Computed values

[LAK on r2SCAN geometries] a-InGaZnO4 (cooling rate 3 K/ps), In atom (bonded to 5 O; 3.17 Å from the defect) at an O vacancy holding two H (charge 0; as two H on metals; the missing O was bonded to 1 In, 1 Ga and 1 Zn; nearest metals Zn at 2.1 Å, In at 2.1 Å, Zn at 2.7 Å, Ga at 3.0 Å and Ga at 3.1 Å) (remark: such values missed their lab check, which had only other elements; a learned potential made the glass): C_Q (e²qQ/h) of ¹¹⁵In = 280 MHz